the reaction NH3* → NH2* + H* on Ru(10-15) precovered with 5.9 C2H5 per nm², 1.35 nm² cell by harmonic transition-state theory on r²SCAN+rVV10//rev-vdW-DF2 (remark: the same calculation in rev-vdW-DF2 missed its lab check on clean surfaces' barriers; the layer has a lower arrangement that the search missed; the layer rearranges into a higher form than its reference, and a lower one may exist; the search may have missed a lower arrangement of the layer; any barrier to entering the layer is left out) → log10 of the reaction probability per collision from the gas (300 °C, if the layer doesn't block it) -2.2
N2H4* → NH2NH* + H* on Mo(110) already carrying 8.9 × 10¹⁴ Cl adatoms/cm², surface cell area 1.12 nm² by harmonic transition-state theory on optB88-vdW//rev-vdW-DF2 (remark: the same calculation in rev-vdW-DF2 missed its lab check on clean surfaces' barriers; the barrier may be too high, as the path starts above the reactants' lowest state; the layer rearranges into a higher form than its reference, and a lower one may exist) → log10 of the reaction probability per collision from the gas (300 °C, if the layer doesn't block it) -10.1